DFT results

Task: estimate the r2SCAN+U result for CuCoO2 (space group Pca21).
Answer: magnetic moment 0.01 μB per atom